DFT results

hybrid DFT (HSE06) run on LuCuZnAs2 (space group P3m1) finished: theoretical band-gap energy = 0.55 eV